InGaZnO4 in a low-density amorphous state at 5.53 g/cm³, Ga atom (neighbours O at 1.85, 1.87, 1.87 and 1.88 Å; nearest metal In at 2.93 Å; 3.9 Å from the defect) at an O vacancy holding two H (charge +1; as two H on metals; the missing O was bonded to 1 Ga and 2 Zn; nearest metals Zn at 1.8 Å, Ga at 2.2 Å, Zn at 2.5 Å, Zn at 3.3 Å and Ga at 3.7 Å)
functional: LAK on r²SCAN geometries
remark: a learned potential made the glass; the structure isn't a minimum in HSE06; the isotropic part lacks core polarization; this form is never the stable one in HSE06
Fermi contact term of the ⁶⁹Ga nucleus: -31.5 MHz
⁶⁹Ga principal HFCC (smallest in magnitude): -30.2 MHz
gallium-69 principal hyperfine parameter A of intermediate magnitude: -31.8 MHz
largest-magnitude principal value of the ⁶⁹Ga hyperfine tensor: -32.6 MHz